DFT results

* 4H-silicon carbide in P6<sub>3</sub>mc, no. 186, Al<sub>Si</sub>-Al<sub>Si</sub>, 4H polytype, charge -1, spin 1/2, on the hexagonal site of Si and the hexagonal site of Si, about Cs symmetry, nucleus: C with 4 Si at 1.88 to 1.89 Å, 3.0 Å from the atom with the most spin, mean of 2 alike: PBEsol on HSE06 geometries isotropic ¹³C hyperfine coupling a 0.98 MHz, axial ¹³C hyperfine coupling b (A∥ = a + 2b) 2.45 MHz, net spin on the atom (in its Voronoi cell) 0.021 electrons
* diamond (carbon), Sn<sub>C</sub>-V<sub>C</sub>, charge -1, spin 1/2, about C2h symmetry, nucleus: C with 4 C at 1.52 to 1.56 Å, 1.52 Å from the atom with the most spin, mean of 4 alike: HSE isotropic ¹³C hyperfine coupling a -8.59 MHz, axial ¹³C hyperfine coupling b (A∥ = a + 2b) 1.31 MHz, net spin on the atom (in its Voronoi cell) 0.003 electrons, net s spin on the atom (in its PAW sphere) -0.001 electrons, net p spin on the atom (in its PAW sphere) 0.001 electrons